First-principles data

r2SCAN gives MgPt4Ni2Pd2 in Imm2 (remark: doubtful) a polycrystalline transverse sound velocity of 2.299 km/s and a Θ_D (elastic) of 315.6 K.